Formula & Space group & Functional & Result \\
\hline
Y10Al3Bi3 intermetallic & P-62m & r2SCAN & orbital-resolved DOS at EF for Y 4d (eV⁻¹ per Y atom) 0.76; orbital-resolved DOS at EF for Al 3p (eV⁻¹ per Al atom) 0.23; orbital-resolved DOS at EF for Bi 6s (eV⁻¹ per Bi atom) 0.007; orbital-resolved DOS at EF for Bi 6p (eV⁻¹ per Bi atom) 0.059 \\
La2IrAu3Al4 intermetallic & P-4m2 & r2SCAN & bandwidth of hyperbolic dispersion 0.00 eV; average interband contribution to Im(ε) in the 800–2500 nm range 37 \\
Na2GeP2 & Ibam & r2SCAN + spin-orbit coupling & SOC-induced valence-band spin splitting 0.00 meV; α (VB spin splitting) 0.00 eV Å; energy separation of the spin-split conduction bands 0.00 meV; coefficient α of the linear-in-k spin splitting in the conduction band 0.00 eV Å \\
SrLa2Sn9 intermetallic & P4/mmm & r2SCAN & La quadrupolar coupling constant CQ (absolute value) 1.22 MHz; highest nuclear quadrupole resonance frequency of lanthanum 0.262 MHz \\
strontium palladium phosphide SrPdP & Pmc21 & r2SCAN & volume 22.0 Å3/atom \\
Cs3Ga2F9 & P63/mmc & r2SCAN & energy separation between the two highest valence bands 0.00 eV \\
lanthanum platinum aluminum silicide La2Pt3Al4Si2 & Cmmm & r2SCAN & bandwidth of hyperbolic dispersion 0.00 eV; average interband contribution to Im(ε) in the 800–2500 nm range 35 \\
lithium indium tantalum oxide Li4InTaO6 & C2 & HSE06 & calculated E_gap 5.55 eV \\
La6SiP2Te3 & C2/m & r2SCAN+rVV10 & minimum lanthanum–phosphorus bond distance d_min 2.99 Å; minimum lanthanum–silicon bond distance d_min 3.03 Å; minimum lanthanum–tellurium bond distance d_min 3.27 Å \\
Cu2AuSbSe4 & I-42m & HSE06 & calculated Eg^SOC 0.00 eV \\
Sr2In7Sn intermetallic & P-4m2 & r2SCAN & real part of the dielectric function at 633 nm 0.33; dielectric loss factor ε″ at 633 nm wavelength 25 \\
LaZnSi & I-4m2 & r2SCAN & shortest Si–Si distance 2.38 Å; shortest Zn–Zn distance 2.47 Å; minimum lanthanum–zinc bond distance d_min 3.23 Å; minimum lanthanum–silicon bond distance d_min 3.26 Å \\